Calculated properties

Task: estimate the r2SCAN result for ReFe9Ge8 (space group Cmmm, no. 65) (dopants on nearby sites).
Answer: shortest Re–Re distance 2.382 Å

Task: estimate the r2SCAN result for ReMg7C12 (space group C2/m, no. 12) (dopants on nearby sites).
Answer: shortest Re–Re distance 2.526 Å